| compound | symmetry | functional | result |
|---|---|---|---|
| thallium nickel indium iodide (TlNiInI6) | P-1 | r2SCAN+U | theoretical least direct gap 1.81 eV |
| LiBe3BO5 | Pmn21 | HSE06 | theoretical least direct gap 9.58 eV |
| hafnium tin oxide (HfSnO3) | R-3 | r2SCAN | theoretical least direct gap 3.78 eV |
| Re3HSe4 | C2/m | HSE06 | theoretical least direct gap 1.99 eV; theoretical band gap with spin-orbit coupling 1.44 eV |
| K4PbO3(O2) | P-1 | HSE06 | theoretical least direct gap 2.38 eV; theoretical band gap with spin-orbit coupling 2.40 eV |
| GdPaO4 | R-3m | HSE06 | theoretical least direct gap 5.04 eV |
| yttrium tungsten nitride (Y2WN4) | Fd-3m | HSE06 | theoretical least direct gap 2.18 eV; theoretical band gap with spin-orbit coupling 1.89 eV |
| Na2ZnH2O | Cmc21 | HSE06 | theoretical least direct gap 4.43 eV |
| NaGeRuO5 | C2/c | HSE06 | theoretical least direct gap 2.51 eV |
| Cs3RbAu4 intermetallic | P63/mmc | HSE06 | theoretical least direct gap 3.10 eV; theoretical band gap with spin-orbit coupling 3.00 eV |
| Sn3(PO4)P | P3 | r2SCAN+rVV10 | theoretical least direct gap 1.43 eV |
| YZr3O3N3 | I213 | HSE06 | theoretical least direct gap 3.72 eV; theoretical band gap with spin-orbit coupling 3.40 eV |
| barium lead telluride (Ba3PbTe4) | Pm-3m | HSE06 | theoretical least direct gap 2.01 eV |
| GaV2O5 | C2/c | r2SCAN+U | theoretical least direct gap 0.84 eV |
| gallium tin oxide (Ga2Sn2O5) | P2/c | r2SCAN+rVV10 | theoretical least direct gap 2.90 eV |
| cadmium beryllium telluride (Cd2BeTe3) | Pna21 | r2SCAN+rVV10 | theoretical least direct gap 1.91 eV |